Crystal & Space group & Case & Method & Calculated largest energy gap near the Fermi level [eV] & Calculated occupied-unoccupied gap [eV] \\
\hline
In7NP6 & Imm2 & neutral P-on-In antisite (site 4 of 4), 28 atoms per supercell & OFR2 & 0.207 & 0.207 \\